Computed values

According to GGA-PBEsol, Ta on the Al sublattice at the Σ5 (310)[001] symmetric tilt GB of θ-phase CuAl2 (one solute atom per 0.91 nm²) (remark: not checked against measurements) has a min E_seg vs. substitutional solute in bulk CuAl2 (E_seg < 0: segregation favored) of -0.34 eV.

According to r²SCAN, Cu replacing Al at the θ-CuAl2(001)/WC-type TaN(0001) coincidence interface (Al-terminated CuAl2, Ta-terminated TaN) (substituting on the most compressed Al site, one antisite atom per 1.08 nm², matched at 3:15 surface cells, rotated by 15°, TaN strained by 0.1% and -3.7%) (remark: not checked against measurements; an idealized interface, with no sites tried inside the TaN) has a bulk-to-segregation-site energy difference for the solute, substitutional in bulk CuAl2 as reference (negative = exothermic segregation) of -0.51 eV.